First-principles data

1. Ag₂Zn₂AlGaTe₆ (No. 1): PET-OMat-S (machine-learned potential) ΔH_mix relative to AgZnGaTe₃ (Cm) and AgZnAlTe₃ (Cm) -0.101 meV atom⁻¹
2. Ag4Zn4Al3GaTe12 (P1): DFT-PBEsol ΔH_mix relative to AgZnGaTe₃ (Cm) and AgZnAlTe₃ (Cm) 0.143 meV atom⁻¹
3. Ag4Zn4AlGa3Te12 (P1): r2SCAN+D4+SOC (remark: doubtful: it includes the strain energy of another functional's geometry) ΔH_mix relative to AgZnGaTe₃ (Cm) and AgZnAlTe₃ (Cm) 0.177 meV atom⁻¹